NbAl$_{3}$ [I4/mmm, No. 139], D022, uniaxial [001] tension under a fixed hydrostatic tension of 2 GPa, all other stress components relaxed, stress and strain taken as increments from the hydrostatic state by r²SCAN (remark: past the first instability in r2SCAN) => d$_{min}$(Nb–Al) at peak stress (neighbor pairs of the unstrained lattice) 2.69 Å, longest Nb-Al distance at maximum stress among pairs that are neighbours in the undeformed lattice 3.30 Å, shortest Al–Al bond length at peak stress among bonds present in the unstrained crystal 2.69 Å, max. Al-Al interatomic distance at max. stress (zero-strain neighbor list) 3.30 Å